First-principles data

1. transfer of one hydrogen atom from SiH(CH₃)₃* to the surface, leaving Si(CH₃)₃*, on Mo(110) initially covered with 2.3 Cp rings/nm², supercell area of 1.75 nm²: RPBE//rev-vdW-DF2 (remark: an adsorbed state may be short-lived; the reactant is unbound in this method, so this means little) activation energy (Ea) relative to the adsorbed reactant state 0.27 eV
2. SiHCl₃* dissociation into SiCl₃* and H* on Si-terminated Mo₃Si(110) with 8.9 preadsorbed C atoms per nm², supercell area of 1.35 nm²: RPBE//rev-vdW-DF2 (remark: the surface itself rearranges; may include a further rebuilding of the surface; the reactant is unbound in this method, so this means little) activation energy (Ea) relative to the adsorbed reactant state 0.67 eV